## YCuO₃ (Pbcm, No. 57), compare: mixture
RPBE against the same mixture relaxed again results
energy in RPBE above the mixture of its competing phases: -12 meV per atom

## TaRu₄Al₃ (Im3̄m, No. 229), compare: mixture
RPBE against the same mixture relaxed again results
energy in RPBE above the mixture of its competing phases: 23 meV per atom